Computed values

formula, case, method, remark, quadrupole coupling C_Q of ⁷¹Ga [MHz]
amorphous InGaZnO4 of low density (4.75 g/cm³), "Ga atom (bonded to 4 O; 3.97 Å from the defect) at an O vacancy holding one H (charge +1; as H on metal; the missing O was bonded to 1 Ga and 2 Zn; nearest metals Ga at 1.8 Å, Zn at 2.1 Å, Zn at 2.8 Å, In at 3.1 Å and Ga at 3.7 Å)", HSE06 on r²SCAN geometries, such values missed their lab check; a learned potential made the glass, 35.3